Task: estimate the r2SCAN result for InSiCN (P3m1).
Answer: harmonic mean of the directional hole effective masses 0.537 m_e

Task: estimate the r2SCAN result for CdAsO2Cl (P21/m).
Answer: harmonic mean of the directional hole effective masses 1.491 m_e

Q: What does TM give for Ag2F6Te (R-3, rhombohedral) (remark: doubtful)?
A: The harmonic mean of the directional hole effective masses is 6.489 m_e.

Q: What does r2SCAN give for Pb3S4Se2Sn3 (P3m1, trigonal) (remark: doubtful: the gap is so narrow that the bands may be inverted)?
A: The harmonic mean of the directional hole effective masses is 0.172 m_e.

Q: What does r2SCAN give for BrCs2I3Mg (Immm, orthorhombic) (remark: doubtful)?
A: The harmonic mean of the directional hole effective masses is 3.255 m_e.

Q: What does r2SCAN give for Cs3RbCa4As2Sb2 (I4mm) (remark: doubtful)?
A: The harmonic mean of the directional hole effective masses is 1.508 m_e.

Q: What does r2SCAN give for Be2P3SbSi2 (C2, monoclinic)?
A: The harmonic mean of the directional hole effective masses is 0.294 m_e.

Task: estimate the PBEsol result for B5P2As2Sb (R3m).
Answer: harmonic mean of the directional hole effective masses 0.319 m_e, Hill shear modulus 125.4 GPa, isotropic Young's modulus in the Voigt–Reuss–Hill (VRH) scheme 290.0 GPa, C11 317.7 GPa and C12 56.62 GPa

Q: What does PBEsol give for Ge2LuNbO8 (I-4, tetragonal) (remark: doubtful)?
A: The harmonic mean of the directional hole effective masses is 1.545 m_e.

Task: estimate the optB88-vdW result for AgSr2Te4Y (P2/m, monoclinic).
Answer: harmonic mean of the directional hole effective masses 0.424 m_e

Q: What does PBEsol give for Na4Be4AsP3 (Imm2)?
A: The harmonic mean of the directional hole effective masses is 0.388 m_e, the Hill shear modulus is 39.20 GPa, the isotropic Young's modulus in the Voigt–Reuss–Hill (VRH) scheme is 93.82 GPa, the Γ-point frequency of the computational cell's topmost phonon branch is 665.3 cm⁻¹, the ΔH_mix relative to NaBeP (P63/mmc) and NaBeAs (P63/mmc) is 3.233 meV atom⁻¹ and the Voigt-Reuss-Hill Poisson ratio ν_VRH is 0.197.

Task: estimate the HSE06+D3(BJ) result for GdHBr2 (P63/mmc).
Answer: harmonic mean of the directional hole effective masses 0.740 m_e, Hill shear modulus 22.00 GPa, isotropic Young's modulus in the Voigt–Reuss–Hill (VRH) scheme 54.22 GPa, C11 104.9 GPa, C12 23.93 GPa and C13 10.23 GPa

Q: What does mBJ give for Cs3FO4Se (P-43m, cubic) (remark: doubtful)?
A: The harmonic mean of the directional hole effective masses is 3.982 m_e.

Q: What does r2SCAN give for AuRbSe2 (P4/mbm, tetragonal)?
A: The harmonic mean of the directional hole effective masses is 4.071 m_e and the Γ-point frequency of the computational cell's topmost phonon branch is 225.0 cm⁻¹.

Q: What does HSE06 give for Be3Cd2S3Se2 (Imm2, orthorhombic) (remark: doubtful)?
A: The harmonic mean of the directional hole effective masses is 0.466 m_e.

Q: What does LAK give for GaLaSe2 (Pmn21, orthorhombic)?
A: The harmonic mean of the directional hole effective masses is 0.520 m_e.